Crystal & Case & Method & Remark & q(E_F = E_VBM), a-La₂O₃ [e] & Stable charge state at the CBM of amorphous La₂O₃ [e] \\
\hline
oxygen vacancy near the a-La₂O₃/a-SiO₂ interface & layer: amorphous SiO₂, distance from interface 2: 3.3 Å, bonded atoms: 2 Si & HISS & one site in one model; shallow levels aren't counted; a nearby site is lower; a lower state of another sort isn't counted & 2 & 0.00 \\